{"compound": "Ti6PbC5", "space_group": "P63/mmc", "method": "r²SCAN", "calculated band gap [eV]": 0.0}
{"compound": "Sr2CaF6", "space_group": "#139", "method": "HSE", "calculated band gap [eV]": 9.1}
{"compound": "Bi16CrMoSb14Te48", "space_group": "#8", "method": "HSE", "calculated band gap [eV]": 0.6}
{"compound": "Mg3AsN", "space_group": "#74", "method": "HSE", "calculated band gap [eV]": 2.3}
{"compound": "MgZrN2", "space_group": "#227", "method": "HSE", "calculated band gap [eV]": 1.7}
{"compound": "alpha-NaAlO2", "method": "DD-RSH-CAM", "calculated band gap [eV]": 9.1}
{"compound": "Li2CuPO4", "space_group": "Cmcm", "method": "HSE", "calculated band gap [eV]": 3.7}
{"compound": "Bi2Al4O9", "space_group": "#55", "method": "r²SCAN", "calculated band gap [eV]": 3.3}